Computed values

r2SCAN+rVV10 predicts that a short-circuited capacitor of tetragonal P4mm PbZr0.5Ti0.5O3(001) with Ir-terminated IrAl(001) electrodes (16 cation planes thick, ending in (Zr,Ti)O2 below and PbO above, ordered alloy, CsCl-type IrAl strained to fit the film, abrupt single-domain model) (remark: not checked against measurements; the electrode is strained by up to 5.7%; carriers spilled into the film in r2SCAN+rVV10, so barriers and fields reflect a pinned band edge, not the interface) has a top-electrode voltage at which both polarization states are equally stable (to first order) of 0.44 V.